First-principles data

[HSE06] c-BN, defect pair of a B vacancy and Si replacing B, charge 0, spin 1, about Cs symmetry, nucleus: B with 4 N at 1.52 to 1.58 Å, 1.52 Å from the atom with the most spin: e²qQ/h for ¹¹B = 0.34 MHz, quadrupolar asymmetry parameter ηQ = 0.87, local spin population from Voronoi analysis = -0.007 electrons, atomic s spin population ρs (PAW sphere) = -0.004 electrons, spin-up minus spin-down p occupation in the atom's PAW sphere = -0.013 electrons
[r2SCAN on HSE06 geometries] beta-SiC, defect pair of N replacing C and B replacing C, 3C polytype, charge +1, spin 1/2, about Cs symmetry, nucleus: B with 4 Si at 1.91 to 1.98 Å, part of the defect and with the most spin: e²qQ/h for ¹¹B = 1.68 MHz, local spin population from Voronoi analysis = 0.285 electrons